First-principles data

Ru(0001) with one top-layer Ru atom replaced by Mn by RPBE on rescaled rev-vdW-DF2 geometries (remark: the same calculation in rev-vdW-DF2 missed its lab check on pure metals) → substitution energy (Mn taken from a free Mn atom, Ru returned to solid Ru) -3.50 eV, segregation energy (from the like site 4.2 Å deep, negative if this site is favored) -0.31 eV
reaction Pd(PF$_{3}$)$_{3}$(g) → Pd(PF$_{3}$)$_{2}$(g) + PF$_{3}$(g) by ωB97M-V//ωB97X-D3(BJ) (remark: not checked against measurements) → bond dissociation energy at 0 K 0.96 eV